Computed values

Q: What does r²SCAN give for WNiPt$_6$ (No. 139)?
A: The intraband plasma frequency is 4.49 eV, the RMS Fermi velocity is 4.23 ×10⁵ m/s, the interconnect figure of merit ρλ is 11.3 ×10⁻¹⁶ Ω m², the lowest Drude plasma frequency is 4.06 eV, the largest principal plasma frequency is 4.69 eV and the ρλ product along the best axis is 11.0 ×10⁻¹⁶ Ω m².

Q: What does r²SCAN give for PdCu$_4$Al$_5$ (No. 123)?
A: The ε″ (interband, 0.5 eV) is 53, the ε″ (interband, 0.75 eV) is 55, the ε″ (interband, 1 eV) is 37, the ε″ (interband, 1.25 eV) is 36, the ε″ (interband, 1.5 eV) is 34 and the ε″ (interband, 2 eV) is 28.

Task: estimate the r2SCAN+rVV10 result for C$_{14}$H$_{10}$O$_4$S$_2$ (No. 15).
Answer: electron effective mass along the b axis 1.5 mₑ, effective mass m$_n$* for electrons 6° away from [10−1] 5.5 mₑ and effective mass m$_n$* for electrons 3° away from [101] 32 mₑ

Task: estimate the r²SCAN result for Ru$_5$Ir (No. 189).
Answer: intraband plasma frequency 7.56 eV, RMS Fermi velocity 6.20 ×10⁵ m/s, interconnect figure of merit ρλ 5.61 ×10⁻¹⁶ Ω m², lowest Drude plasma frequency 7.15 eV, largest principal plasma frequency 8.31 eV and ρλ product along the best axis 4.60 ×10⁻¹⁶ Ω m²

Task: estimate the r²SCAN result for Sc$_{13}$Mg$_2$ (No. 2).
Answer: Sc 3d PDOS at E$_F$ (states/eV/Sc atom) 1.05

Task: estimate the r2SCAN+rVV10 result for Na$_3$CeAc$_2$Se$_6$ (No. 12).
Answer: NN Ce–Se separation 3.00 Å, NN Na–Se separation 3.03 Å and NN Ac–Se separation 3.08 Å

Task: estimate the r²SCAN result for NiCu (No. 8).
Answer: d ln M/d ln V 2.22 and bulk modulus 188 GPa

Task: estimate the r²SCAN result for Ba2Al3Si2 (C2/m).
Answer: L* (CIELAB colour) 73, color coordinate a* 3, yellowness (b*) -4 and chroma C* 5